Simulation summary

amorphous SiO2 with 4.1 OH per nm², carrying the product of O-H* + Mo(C6H6)2 → O-Mo(C6H6)(C6H6·H)*, H2 adsorbed, in-plane cell area 1.45 nm² by r²SCAN+rVV10 (remark: not checked against measurements; one patch of a glass that a learned potential made; the precursor's own reaction is doubtful; the slab has a lower form) → adsorption energy for molecular (undissociated) adsorption, negative if favourable -0.09 eV
bare Ru(0001), bis(ethylcyclopentadienyl)ruthenium adsorbed on a full inhibitor layer of 1,3-dimethylimidazol-2-ylidene (bound by IMe → C5H7N2* + ½ H2; 3.8 per nm²), 1.57 nm² cell by rev-vdW-DF2//r²SCAN+rVV10 (remark: not checked against measurements) → adsorption energy for molecular (undissociated) adsorption, negative if favourable -0.59 eV
bare Mo(110), MoCl5 adsorbed on a full inhibitor layer of butylamine (bound by BuNH2 → C4H10N* + ½ H2; 5.9 per nm²), less one molecule per cell,, 1.54 nm² cell by optB88-vdW//r²SCAN+rVV10 (remark: not checked against measurements; it binds more strongly between the inhibitors; the adsorbed precursor is ionized, so this holds only at about one per cell) → adsorption energy for molecular (undissociated) adsorption, negative if favourable -1.83 eV
bare (100) face of TiN, tricarbonyl(2,3-dimethylbutadiene)ruthenium adsorbed on a full inhibitor layer of aniline (bound by aniline → C6H6N* + ½ H2; 4.5 per nm²), in-plane cell area 1.78 nm² by optB88-vdW//r²SCAN+rVV10 (remark: not checked against measurements; its electronic state is in doubt) → adsorption energy for molecular (undissociated) adsorption, negative if favourable -0.58 eV